First-principles data

- rutile-type CaBr2 (P42/mnm), (001) surface, 6.6 Å film: GGA-PBEsol surface energy σ 0.44 J/m^2
- SnAl3Y2Si (0 1 0) (Cm, No. 8), 10.3 Å thin film: r²SCAN (remark: doubtful: it includes the strain energy of another functional's geometry) surface energy σ 1.12 J/m^2